DFT results

PBEsol gives Ti3VRh4 (space group I4/mmm, #139) (remark: doubtful: the cell and its end members may not have kept one structure) an energy relative to the composition-weighted average of TiRh and VRh in their P4/mmm forms of 27.35 meV per atom.